{"formula": "CrGeAl2", "sg": "I4/mmm", "case": "at 20 GPa", "xc": "BEEF-vdW", "net magnetic moment [μB/atom]": 0.0}
{"formula": "tetragonal Ru2Ir9Co", "sg": "P4/mmm", "case": "(001) biaxial strain, ε = +1.2%", "xc": "DFT-r2SCAN", "remark": "doubtful", "net magnetic moment [μB/atom]": 0.2}
{"formula": "Fe3Pt12Al", "sg": "P4/mmm", "case": "+1.5% biaxial strain in the (001) plane", "xc": "DFT-PBEsol", "net magnetic moment [μB/atom]": 0.3}
{"formula": "cubic Sr2RuAlO6", "sg": "Fm-3m", "xc": "PBEsol+SOC", "remark": "not the ground state", "net magnetic moment [μB/atom]": 0.2}
{"formula": "rhombohedral Zr2IrCo", "sg": "R-3m", "case": "strained +2.25% in shear between [110] and [001]", "xc": "DFT-HSE06", "net magnetic moment [μB/atom]": 0.0}
{"formula": "tetragonal Dy2CuGa", "sg": "P4/mmm", "case": "uniaxially strained by -2.25% along [001]", "xc": "DFT-HSE06", "remark": "not the ground state", "net magnetic moment [μB/atom]": 2.6}
{"formula": "monoclinic Fe2P2O7", "sg": "P21/c", "xc": "DFT (LDA)", "net magnetic moment [μB/atom]": 0.7}
{"formula": "orthorhombic VSe5", "sg": "Cmcm", "case": "ferromagnetically ordered", "xc": "r2SCAN+D3(BJ)", "net magnetic moment [μB/atom]": 0.2}
{"formula": "tetragonal EuIr2Sb2", "sg": "I4/mmm", "xc": "DFT-HSE06", "net magnetic moment [μB/atom]": 1.4}
{"formula": "monoclinic Mn2TiS4", "sg": "Cm", "case": "(001) biaxial strain, ε = +0.8%", "xc": "WC", "net magnetic moment [μB/atom]": 1.3}
{"formula": "trigonal SrFe2O6", "sg": "P-31m", "xc": "mTASK", "remark": "not the ground state", "net magnetic moment [μB/atom]": 0.7}
{"formula": "tetragonal ScFe2Ga4", "sg": "I4/mmm", "case": "external pressure of 8 GPa", "xc": "DFT (LDA)", "net magnetic moment [μB/atom]": 0.4}
{"formula": "orthorhombic Fe2CoPt2Ni3", "sg": "Pmmm", "xc": "DFT-r2SCAN", "net magnetic moment [μB/atom]": 1.4}
{"formula": "monoclinic Ca2ScRuO6", "sg": "C2/m", "xc": "DFT-PBEsol", "net magnetic moment [μB/atom]": 0.3}
{"formula": "orthorhombic Sc3Ni2Si3", "sg": "Cmcm", "xc": "DFT-PBE", "net magnetic moment [μB/atom]": 0.0}
{"formula": "tetragonal YCr2Ge2", "sg": "I4/mmm", "xc": "AM05", "net magnetic moment [μB/atom]": 0.0}
{"formula": "monoclinic Pt4NiCu5", "sg": "C2/m", "xc": "DFT-r2SCAN", "net magnetic moment [μB/atom]": 0.1}
{"formula": "Fe4Co3PtB4", "sg": "Amm2", "xc": "DFT-PBEsol", "net magnetic moment [μB/atom]": 0.8}
{"formula": "tetragonal NpIr2Si2", "sg": "P4/nmm", "case": "uniaxially strained by +2.25% along [001]", "xc": "r2SCAN+SOC", "remark": "not the ground state", "net magnetic moment [μB/atom]": 0.7}
{"formula": "Y2CoWO6", "sg": "R-3", "case": "spins ferromagnetic", "xc": "DFT-r2SCAN", "net magnetic moment [μB/atom]": 0.3}
{"formula": "Cu2CrGeSe4", "sg": "I-42m", "xc": "DFT-r2SCAN", "net magnetic moment [μB/atom]": 0.5}
{"formula": "tetragonal Zr2MnIn", "sg": "P4/mmm", "case": "external pressure of 7.5 GPa", "xc": "DFT-r2SCAN", "net magnetic moment [μB/atom]": 0.7}
{"formula": "cubic Fe6PtPd", "sg": "Fm-3m", "xc": "WC", "net magnetic moment [μB/atom]": 2.0}
{"formula": "MnSO4", "sg": "Cmcm", "xc": "DFT-HSE06", "net magnetic moment [μB/atom]": 0.8}